We ran RPBE//rev-vdW-DF2 on the reaction Rh(MeCp)(chd)* + O* → Rh(chd)* + cyclo[C(CH3)(O)CHCHCHCH]* on Rh(211) precovered with 7.9 O per nm² (1.78 nm² cell, chd: 1,3-cyclohexadiene) (remark: the layer rearranges into a higher form than its reference, and a lower one may exist; an adsorbate's ring lies on the surface, and has nearly left its metal; the barrier may be too high, as the path starts above the reactants' lowest state; the barrier may be too low, as DFT didn't follow the whole path; DFT didn't follow the whole path) and found that its transition-state energy relative to the separately adsorbed reactants is 2.26 eV.